Simulation summary

## bare Co(0001) slab, surface Co atom (bonded to 9 Co, and to 2 F of the adsorbate; 0.1 Å above the adsorbate-free surface's top heavy atom) beside the adsorbed product of the step WF5* → WF4* + F* (earlier: WF6 dissociates at its bond to F), at a coverage of 1.19/nm²
RPBE ΔSCF on r2SCAN+rVV10 geometries results
remark: its lab check passed, but had no case like this; its calibration, in a metal, may not carry over; the product may have lower forms; about the mean of a spin-split line
core-level Co 2p3/2 binding energy (from the Fermi level, calibrated to one measured line): 778.15 eV

## surface reaction N2O_ads → N2_ads + O_ads on Mo(110) with 1.8 × 10¹⁴ cm⁻² of preadsorbed CH2CHCHCH2, lateral cell area: 1.12 nm²
RPBE//rev-vdW-DF2 results
remark: the layer rearranges into a higher form than its reference, and a lower one may exist; an adsorbed state may be short-lived; it may split as it lands; the layer has a lower arrangement that the search missed; no saddle, as the path falls straight to the products; the top lies below the separated reactants or products
energy of the proposed path's top above the adsorbed reactant: -0.01 eV

## amorphous In-Ga-Zn oxide (In:Ga:Zn = 3:2:1), O atom (bonded to 3 In and 1 Ga; 2.57 Å from the defect) at an O vacancy with one H 6.8 Å away (charge +1; as H on metal; the missing O was bonded to 2 In, 1 Ga and 1 Zn; the metals nearest to the vacant site are Zn at 1.9 Å, In at 1.9 Å, Ga at 2.3 Å, In at 2.5 Å and In at 3.4 Å)
DFT (r2SCAN) results
remark: such values missed their lab check; a learned potential made the glass; includes a lasting rearrangement of the glass
quadrupole coupling C_Q of ¹⁷O: -3.51 MHz
field-gradient asymmetry η: 0.69

## Mg3CdTe4 (space group P-43m), Ru on Mg's site, an ordered alloy
r2SCAN+rVV10 with HSE06 band edges results
zero phonon line (hole capture at charge -1): 1.80 eV
relaxation energy (hole capture at charge -1): 0.16 eV
emission width at 300 K (hole capture at charge -1): 0.21 eV